PET-OMAD-S (machine-learned potential) gives SiSn (Cm) (+2% (100) biaxial strain, out-of-plane dimension fixed) an energy relative to the unstrained cell of 8.606 meV/atom and a mean in-plane stress, positive in tension of 2.463 GPa.
PET-OMat-S (machine-learned potential) predicts that zirconium nitride (P63/mmc) (-4.5% (0001) biaxial strain) has an energy relative to the unstrained cell of 85.47 meV/atom and a mean in-plane stress, positive in tension of -26.55 GPa.